Crystal  Space group  Theory  Bulk modulus [GPa]
ScZr<sub>3</sub>N  Pm-3m, #221  PET-OMAD-S (machine-learned potential)  123